{"compound": "monoclinic hafnia", "system": "bromine substituting for oxygen (BrO), O site with Hf coordination number 3 and average bond distance 2.08 Å, supercell moment 0 μB for charge +5, 1 μB for charge +4", "method": "r2SCAN", "remark": "it has rearranged away from the named sites; one charge is never the lowest (negative U); an unsure charge correction; one charge would lose its carrier to a band; from an extrapolated curve; such barriers missed their lab check, and real ones can be far lower", "Marcus capture barrier (electron capture at charge +5) [eV]": 1.75}
{"compound": "silicon-I", "system": "interstitial beryllium atom (Be_i), spin-polarized, total moment 1 μB at charge state +1 and 0 μB at charge state 0, not the lowest-energy structure but a metastable one at charge state 0", "method": "HSE06", "remark": "such barriers missed their lab check, and real ones can be far lower", "Marcus capture barrier (electron capture at charge +1) [eV]": 0.17, "classical capture barrier from the configuration-coordinate curves (hole capture at charge 0) [eV]": 1.73}